BaSrBiInO₆ [#216] | r2SCAN shifted to the HSE06 gap | optical absorption coefficient for vertical transitions at a wavelength of 589 nm: 5.4 per μm | ideal solar cell efficiency for a 0.5 μm thick absorber with direct absorption only: 15.7 %
CsAg₃TiSe₄ [#215] | r2SCAN+rVV10 shifted to the HSE06 gap | optical absorption coefficient for vertical transitions at a wavelength of 589 nm: 0.00 per μm | ideal solar cell efficiency for a 0.5 μm thick absorber with direct absorption only: 3.6 %